DFT results

Task: estimate the ωB97X-D3(BJ) result for the gas-phase protolysis Si(CH3)2(NH2)2 + NH3 → Si(CH3)(NH2)3 + CH4.
Answer: d(Si–N) of the new bond in the first product 1.72 Å, Mayer's bond order for the new silicon-nitrogen bond in the first-listed product 1.21, first product's Hirshfeld charge on silicon 0.45 e, H–C internuclear separation for the new bond in the second-listed product 1.10 Å and Mayer bond order of the new H-C bond in the second product 1.00

Q: What does B3LYP-D4/C-PCM give for the first intermediate along the reaction coordinate for breaking the Si-N bond of Si(NH2)F2-NHSiH3 (a cluster representing silicon nitride) with H2PO4⁻ in aqueous medium (3 further explicit waters, etchant at 1 mol/L, associative path; at this point: adduct)?
A: The Si–N(leaving group) distance is 1.712 Å, the d(Si–O) of the new bond is 1.676 Å and the angle between the newly bound group and the leaving group at the reaction center is 124 deg.

Task: estimate the B3LYP-D4/C-PCM result for the first TS of aqueous Si–N scission in the silicon nitride cluster model Si(NHSiH3)(NH2)2–NH2 by HF with added HCl (3 further explicit waters, etchant at 1 mol/L, its parts already together, associative path; at this point: Si-O forms).
Answer: Si–N(leaving group) distance 1.843 Å, unsigned wavenumber of the imaginary mode 73 cm^-1, r(Si–O, forming) 2.548 Å and ∠(incoming group···central atom–leaving group) 168 deg

Q: What does B3LYP-D4/C-PCM give for the third transition state in the aqueous cleavage of the Si-N bond of SiCl(OH)2-NHSiH3 (a cluster model of nitride with leftover Cl) by H2F3⁻ (3 further explicit waters, etchant at 1 mol/L, associative path; at this point: Si-N breaks)?
A: The Si–N(leaving group) distance is 2.463 Å and the unsigned wavenumber of the imaginary mode is 149 cm^-1.

Task: estimate the B3LYP-D4/C-PCM result for the third transition structure in water-induced Si-N bond breaking of the SiF3-NHSi(OH)3 model cluster of silicon nitride, in aqueous solution (3 further explicit waters, in pure water, associative path; at this point: H transfer).
Answer: Si–N(leaving group) distance 1.803 Å and unsigned wavenumber of the imaginary mode 962 cm^-1

Task: estimate the B3LYP-D4/C-PCM result for TS2 of aqueous Si-N scission by OH⁻ (silicon nitride modeled as the cluster SiF3-NHSiH3) (2 further explicit waters, etchant at 1 mol/L, associative path; at this point: H transfer).
Answer: Si–N(leaving group) distance 1.917 Å and unsigned wavenumber of the imaginary mode 833 cm^-1

Q: What does B3LYP-D4/C-PCM give for the third transition state in the aqueous cleavage of the Si-N bond of Si(NH2)3-NH2 (a cluster model of silicon nitride) by acid hydrolysis with H3O⁺ (2 further explicit waters, etchant at 1 mol/L, associative path; at this point: Si-N breaks)?
A: The Si–N(leaving group) distance is 2.736 Å and the unsigned wavenumber of the imaginary mode is 103 cm^-1.

Q: What does B3LYP-D4/C-PCM give for the transition state of the first step of aqueous silicon–nitrogen bond cleavage by OH⁻ in the silicon nitride model compound Si(OH)3–NH2 (2 further explicit waters, etchant at 1 mol/L, associative path; at this point: Si-O forms)?
A: The Si–N(leaving group) distance is 1.714 Å, the unsigned wavenumber of the imaginary mode is 157 cm^-1, the r(Si–O, forming) is 2.406 Å and the ∠(incoming group···central atom–leaving group) is 81 deg.

Q: What does B3LYP-D4/C-PCM give for the second transition state in the aqueous cleavage of the Si-N bond of Si(SiH3)2(NH2)-NHSiH3 (a cluster model of silicon-rich nitride) by OH⁻ (3 further explicit waters, etchant at 1 mol/L, associative path; at this point: H transfer)?
A: The Si–N(leaving group) distance is 1.761 Å and the unsigned wavenumber of the imaginary mode is 1020 cm^-1.

Q: What does B3LYP-D4/C-PCM give for the fourth transition state in the aqueous cleavage of the Si-N bond of Si(CH3)(NH2)2-NHSiH3 (a cluster model of SiCN) by F⁻ with NH4⁺ (3 further explicit waters, etchant at 1 mol/L, its parts already together, associative path; at this point: Si-N breaks)?
A: The Si–N(leaving group) distance is 2.505 Å and the unsigned wavenumber of the imaginary mode is 98 cm^-1.

Q: What does B3LYP-D4/C-PCM give for the fourth intermediate in the aqueous cleavage of the Si-N bond of Si(NH2)3-NH2 (a cluster model of silicon nitride) by H3PO4 (4 further explicit waters, etchant at 1 mol/L, associative path; at this point: adduct)?
A: The Si–N(leaving group) distance is 1.978 Å.

Task: estimate the B3LYP-D4/C-PCM result for the transition state of the first step of aqueous silicon–nitrogen bond cleavage by NH2O⁻ in the silicon nitride model compound Si(NHSiH3)3–NH2 (3 further explicit waters, etchant at 1 mol/L, associative path; at this point: Si-O forms and H transfer).
Answer: Si–N(leaving group) distance 1.737 Å, unsigned wavenumber of the imaginary mode 229 cm^-1, r(Si–O, forming) 2.365 Å and ∠(incoming group···central atom–leaving group) 78 deg

Q: What does B3LYP-D4/C-PCM give for the transition state of the first step of aqueous silicon–nitrogen bond cleavage by H2PO4⁻ in the silicon nitride model compound Si(NH2)2(OH)–NH2 (3 further explicit waters, etchant at 1 mol/L, associative path; at this point: Si-O forms)?
A: The Si–N(leaving group) distance is 1.885 Å, the unsigned wavenumber of the imaginary mode is 67 cm^-1, the r(Si–O, forming) is 2.635 Å and the ∠(incoming group···central atom–leaving group) is 170 deg.

Task: estimate the B3LYP-D4/C-PCM result for the first transition state in the aqueous cleavage of the Si-N bond of Si(CH3)(NH2)2-NHSiH3 (a cluster model of SiCN) by two HF (3 further explicit waters, etchant at 1 mol/L, its parts already together, associative path; at this point: Si-F forms).
Answer: Si–N(leaving group) distance 1.712 Å, unsigned wavenumber of the imaginary mode 107 cm^-1, r(Si–F, forming) 2.393 Å and ∠(incoming group···central atom–leaving group) 84 deg

Task: estimate the B3LYP-D4/C-PCM result for TS3 (aq.) of F⁻ etching of the Si-N bond in cluster SiF3-NHSiH3 modelling Si3N4 (2 further explicit waters, etchant at 1 mol/L, associative path; at this point: 2 H transfers).
Answer: Si–N(leaving group) distance 1.884 Å and unsigned wavenumber of the imaginary mode 1137 cm^-1

Task: estimate the ωB97X-D3(BJ) result for the reactant complex of the gas-phase ligand exchange Hf(N(CH3)2)4 + SiCl4 → Hf(N(CH3)2)3Cl + SiCl3N(CH3)2 (spin-zero state).
Answer: Si–N distance (bond formed in the reaction) 1.88 Å and silicon-nitrogen bond order from Mayer analysis for the bond that the reaction forms 0.88

Q: What does B3LYP-D4/C-PCM give for the second intermediate in the aqueous cleavage of the Si-N bond of Si(NH2)2(OH)-NHSiH3 (a cluster model of silicon nitride) by F⁻ (2 further explicit waters, etchant at 1 mol/L, associative path; at this point: adduct)?
A: The Si–N(leaving group) distance is 2.131 Å, the d(Si–F) of the new bond is 1.709 Å and the angle between the newly bound group and the leaving group at the reaction center is 180 deg.

Task: estimate the B3LYP-D4/C-PCM result for the first intermediate of F⁻ attack on the Si-N bond of the SiBN cluster model SiF3-NHBH2 in aqueous solution (3 further explicit waters, etchant at 1 mol/L, associative path; at this point: adduct).
Answer: Si–N(leaving group) distance 1.745 Å

Q: What does ωB97X-D3(BJ) give for the TS‡ of the gas-phase silylation Si2H6 + Sn(N(CH3)2)4 → SiH3N(CH3)2 + Sn(N(CH3)2)3(SiH3) (singlet PES)?
A: The length of the developing silicon–nitrogen bond is 1.91 Å and the MBO of the forming Si–N bond is 0.66.

Task: estimate the B3LYP-D4/C-PCM result for intermediate II of the aqueous-phase hydrolysis of Si–N in SiF3–N(SiH3)2 (silicon nitride cluster) (4 further explicit waters, in pure water, associative path; at this point: adduct).
Answer: Si–N(leaving group) distance 1.740 Å, d(Si–O) of the new bond 1.677 Å and angle between the newly bound group and the leaving group at the reaction center 125 deg

Task: estimate the B3LYP-D4/C-PCM result for the first transition state in the aqueous cleavage of the Si-N bond of Si(OSi(OH)3)(OH)2-NHSiH3 (a cluster model of nitride with silica on it) by water (helped by NH3) (3 further explicit waters, etchant at 1 mol/L, associative path; at this point: Si-O forms and H transfer).
Answer: Si–N(leaving group) distance 1.720 Å, unsigned wavenumber of the imaginary mode 634 cm^-1, r(Si–O, forming) 2.130 Å and ∠(incoming group···central atom–leaving group) 85 deg

Q: What does B3LYP-D4/C-PCM give for the third intermediate in the aqueous cleavage of the Si-N bond of SiF3-NHSiH3 (a cluster model of silicon nitride) by F⁻ (4 further explicit waters, etchant at 1 mol/L, associative path; at this point: adduct)?
A: The Si–N(leaving group) distance is 1.988 Å, the d(Si–O) of the new bond is 1.743 Å and the angle between the newly bound group and the leaving group at the reaction center is 90 deg.

Task: estimate the B3LYP-D4/C-PCM result for the first intermediate in the aqueous cleavage of the Si-N bond of Si(NHSiH3)F2-NHSiH3 (a cluster model of silicon nitride) by HO2⁻ (keeping its O-O bond) (3 further explicit waters, etchant at 1 mol/L, associative path; at this point: adduct).
Answer: Si–N(leaving group) distance 1.732 Å, d(Si–O) of the new bond 1.741 Å and angle between the newly bound group and the leaving group at the reaction center 118 deg

Task: estimate the ωB97X-D3(BJ) result for the first-order saddle point on the gas-phase protolysis pathway from SiH3N(CH3)2 + CH3SH to SiH3SCH3 + HN(CH3)2 (singlet PES).
Answer: interatomic distance R(Si-N) of the cleaving bond 1.83 Å, Mayer bond order of the breaking Si–N bond 0.82, interatomic distance R(H-S) of the cleaving bond 1.76 Å, Mayer bond order of the breaking H–S bond 0.52, length of the developing silicon–sulfur bond 2.93 Å and MBO of the forming Si–S bond 0.32